Simulation summary

r2SCAN+rVV10 with HSE06 band edges gives an I4/mmm Sr<sub>3</sub>Ti<sub>2</sub>O<sub>7</sub> (001)/F-43m InSb (110) heterostructure a ΔE<sub>v</sub> (Sr<sub>3</sub>Ti<sub>2</sub>O<sub>7</sub> relative to InSb) of -2.02 eV and a ΔE<sub>c</sub> (Sr<sub>3</sub>Ti<sub>2</sub>O<sub>7</sub> relative to InSb) of 1.35 eV.
r2SCAN+rVV10 with HSE06 band edges gives a P6<sub>3</sub>/mmc InSe (0001)/C2/c SrSiO<sub>3</sub> (11-1) heterostructure, fit 2 a ΔE<sub>v</sub> (InSe relative to SrSiO<sub>3</sub>) of 2.90 eV and a ΔE<sub>c</sub> (InSe relative to SrSiO<sub>3</sub>) of -2.44 eV.